| Formula | Space group | Functional | Formation energy per atom [eV per atom] |
|---|---|---|---|
| lithium zinc thiophosphate | I4_1 | r2SCAN | -0.73 |